Calculated properties

[r²SCAN+rVV10] unsupported (001) nanosheet comprising 6 cationic layers of orthorhombic Pca21-ZrO₂, polar axis c, with 1 × (O²⁻ added on the positive face and O²⁻ taken off on the negative face) per 27 Å² cell, faces named by its polarization as cut (remark: not checked against measurements; the film left that phase as it relaxed, and what it became depends on the search): layer-averaged bond length for cation layer 1 (layer 1 at the positive polar face) = 2.066 Å, layer-averaged bond length for cation layer 2 (layer 1 at the positive polar face) = 2.141 Å, layer-averaged bond length for cation layer 3 (layer 1 at the positive polar face) = 2.141 Å, layer-averaged bond length for cation layer 4 (layer 1 at the positive polar face) = 2.138 Å, layer-averaged bond length for cation layer 5 (layer 1 at the positive polar face) = 2.131 Å, layer-averaged bond length for cation layer 6 (layer 1 at the positive polar face) = 2.067 Å
[r²SCAN+rVV10] M-phase (P21/c) HfO₂ (001) film with 6 layers of metal ions and vacuum on both sides, biaxial strain ε = +1.5%, bare surfaces (remark: not checked against measurements): average nearest-neighbour bond length in cation plane 1 counted inwards from the surface (mean of upper and lower faces) = 2.061 Å, average nearest-neighbour bond length in cation plane 2 counted inwards from the surface (mean of upper and lower faces) = 2.124 Å, average nearest-neighbour bond length in cation plane 3 counted inwards from the surface (mean of upper and lower faces) = 2.133 Å
[r²SCAN+rVV10] unsupported (001) nanosheet comprising 6 cationic layers of t-Hf₀.₅Zr₀.₅O₂ (P42/nmc), indexed using lattice parameters 3.6, 3.6 and 5.2 Å, alternating planes of hafnium and zirconium, uptake of 1 HF per 26 Å² cell on each face (remark: not checked against measurements; the film left that phase as it relaxed, and what it became depends on the search): average nearest-neighbour bond length in cation plane 1 counted inwards from the surface (mean of upper and lower faces) = 2.107 Å, average nearest-neighbour bond length in cation plane 2 counted inwards from the surface (mean of upper and lower faces) = 2.135 Å, average nearest-neighbour bond length in cation plane 3 counted inwards from the surface (mean of upper and lower faces) = 2.139 Å